{"formula": "triclinic Mo2VTlK4O12", "sg": "No. 2", "xc": "r2SCAN", "density ρ [g/cm3]": 3.73, "atomization energy per atom [eV/atom]": 4.90}
{"formula": "Gd3CuO6", "sg": "P-1", "xc": "r2SCAN", "density ρ [g/cm3]": 7.85, "energy relative to the most stable decomposition products [meV atom⁻¹]": 14, "atomization energy per atom [eV/atom]": 6.27}